Calculated properties

Crystal & Space group & System & Method & Result \\
\hline
Tl$_{3}$GeTe$_{3}$ & R$\bar{3}$ & - & HSE06 & calculated band gap 1.0 eV \\
Tl2PdAs4Se6S2 & Cm & - & r2SCAN+rVV10 & density 5.66 g/cm3; ΔE vs. competing phases 34 meV per atom; cohesive energy per atom 3.15 eV per atom \\
K$_{3}$SbSe$_{3}$ & P2$_{1}$3 & - & r2SCAN+rVV10 & G-modulus 10 GPa; tensile modulus 24 GPa \\
Sn$_{2}$CuCo$_{2}$Hf$_{2}$Li & R3m & - & r2SCAN & volume 15 Å³ per atom \\
CrTc2C2 & P63/mmc & - & PBEsol & G-modulus 234 GPa; tensile modulus 579 GPa \\
BaGeAs$_{2}$ & I$\bar{4}$2d & - & HSE06+D3 & ΔE$_{f}$ -0.7 eV per atom \\
KLuMg6Se2S6 & R-3m & temperature: 300 & r2SCAN & largest eigenvalue of κ$_{lat}$ (r2SCAN, phonon BTE, T = 300 K) 11.81 W/m-K; average LTC at room temperature excluding isotope scattering, from r2SCAN Boltzmann transport calculations 8.96 W/m-K; relative weight of four-phonon processes in the scattering of heat-conducting phonons at room temperature (r2SCAN Boltzmann transport) 12.5 %; cutoff MFP giving half of the total lattice thermal conductivity at room temperature by the BTE with the r2SCAN meta-GGA 30.1 nm; BTE-calculated LTC along the a axis at room temperature using r2SCAN 11.81 W/m-K; r2SCAN lattice thermal conductivity κ$_{L}$ in the b direction at room temperature from the phonon Boltzmann equation 11.81 W/m-K \\
BaCdTe2 & P21/c & (001) surface & r2SCAN & surface formation energy 0.3 J/m^2 \\
AgCl (silver chloride) & P6$_{3}$/mmc & (11$\bar{2}$2) surface & r2SCAN & surface formation energy 0.2 J/m^2 \\
Ga$_{2}$Te$_{5}$ (gallium telluride) & C2/m & temperature: 600, bands: hse06, carriers: holes, doping: 19 & AMSET without the carriers' screening of phonons (r2SCAN's bands fitted to HSE06's, with spin-orbit coupling) & AMSET-calculated hole mobility μ$_{h}$ at 600 K 21 cm2/V·s; AMSET-calculated p-type mobility at 600 K along the axis with the second-highest mobility 19 cm2/V·s; fraction of hole scattering due to polar phonons in the pure crystal at 600 K 91 %; Fröhlich scattering rate for holes in the pristine material at 600 K 149.6 per ps; hole drift mobility μ computed using AMSET at a carrier density of 10¹⁹ cm⁻³ and 600 K 19 cm2/V·s; σ (p = 10¹⁹ cm⁻³, 600 K, AMSET) 30 S/cm \\
Zr$_{2}$CN & R$\bar{3}$m & - & r2SCAN & density 6.88 g/cm3; ΔE vs. competing phases 8 meV per atom; cohesive energy per atom 7.47 eV per atom; total DOS at the Fermi energy 0.25 per eV per atom \\
LaMnB$_{4}$ (lanthanum manganese boride) & Cmmm & - & r2SCAN & G-modulus 116 GPa; tensile modulus 277 GPa \\